Simulation summary

crystal	symmetry	system	method	remark	result
ZnHg2	P-3m1, no. 164	-	r2SCAN meta-GGA	doubtful: it relaxed to a cell whose proportions differ from the given one's by over 8%	density of states within about 0.2 eV of the Fermi energy 0.290 states/eV per atom; mean Fermi velocity ⟨vF⟩ 12.64 10⁵ m/s; VRH shear modulus G 4.92 GPa; Young's modulus E in the Hill approximation 14.14 GPa; VRH Poisson's ratio 0.438
Ag2Mg2Ca	I4/mmm, no. 139	+1% (100) biaxial strain	HSE06 hybrid DFT	-	density of states within about 0.2 eV of the Fermi energy 0.401 states/eV per atom